InGaZnO₄ in the amorphous phase, O atom (bonded to 1 In, 1 Ga and 2 Zn; 3.82 Å from the defect) at interstitial H (charge -1; as a hydroxyl; nearest metals In at 2.4 Å, Zn at 2.5 Å, Ga at 2.6 Å, Zn at 2.9 Å and In at 3.0 Å) by r2SCAN (remark: such values missed their lab check; a learned potential made the glass; the structure isn't a minimum in HSE06; it may ionize in a larger cell; metals trap two of the electrons, and in HSE06 such forms are almost never as stable as charge +1) => quadrupole coupling C_Q of ¹⁷O 2.92 MHz, field-gradient asymmetry η 0.33